DFT results

PtCu3 (P4/mmm), on the lattice of CoCu3 by DFT-PBEsol → average nearest-neighbor distance ⟨d_NN⟩ 2.459 angstrom, mean distance between the platinum site and the 12 closest atoms 2.563 angstrom